{"formula": "BaSrScTaO6", "sg": "Cm", "xc": "DFT-r2SCAN", "average distance from the Ta site to its 6 nearest neighbors [Å]": 1.992}
{"formula": "ZrTaS4", "sg": "Cm", "xc": "r²SCAN+D3(BJ)", "average distance from the Ta site to its 6 nearest neighbors [Å]": 2.480}
{"formula": "WTa2S2Se4", "sg": "Cm", "xc": "r²SCAN+D3(BJ)", "average distance from the Ta site to its 6 nearest neighbors [Å]": 2.538}
{"formula": "wolframite-type scandium orthotantalate", "sg": "P2/c", "xc": "DFT-r2SCAN", "average distance from the Ta site to its 6 nearest neighbors [Å]": 2.003}
{"formula": "HfNbTa2C4", "sg": "P2/m", "xc": "DFT-r2SCAN", "average distance from the Ta site to its 6 nearest neighbors [Å]": 2.233}